Simulation summary

Formula, Case, Functional, Remark, Result
an adlayer of atomic F on Si-terminated C49-TiSi2(021) (axes a < c < b), 1.36 nm² cell, RPBE//rev-vdW-DF2, not checked against measurements, "average formation energy per adsorbate with respect to F₂ gas, 0.7 adsorbates/nm² -3.71 eV; average formation energy per adsorbate with respect to F₂ gas, 2.2 adsorbates/nm² -3.69 eV; average formation energy per adsorbate with respect to F₂ gas, 3.7 adsorbates/nm² -3.71 eV"
adlayer of atomic Si on Si-terminated hexagonal MoSi2(10-11), surface cell area 1.07 nm², RPBE//rev-vdW-DF2, not checked against measurements; lies above a mixture of thinner and denser layers in rev-vdW-DF2, "mean reaction energy per adsorbate for forming the adlayer from SiH₄(g) and H₂(g), at 13.1 nm⁻² 0.10 eV"